DFT results

Formula & Symmetry & Functional & Energy above hull [meV/atom] & Cohesive energy [eV/atom] & Density [g/cm³] \\
\hline
Rb6HCl5 & C2/m & r²SCAN+rVV10 & 11 & 3.09 & 2.82 \\